1. Sc6CoTe2 [P-62m]: r2SCAN average Bader volume per Sc atom 14.4 Å3, average Bader volume per Co atom 34.7 Å3, average Bader volume per Te atom 37.2 Å3
2. hexagonal K3Si(NO3)F6 [P63/mmc, no. 194]: r2SCAN average Bader volume per K atom 18.6 Å3, average Bader volume per Si atom 2.3 Å3, average Bader volume per N atom 5.7 Å3, average Bader volume per O atom 15.1 Å3, average Bader volume per F atom 14.0 Å3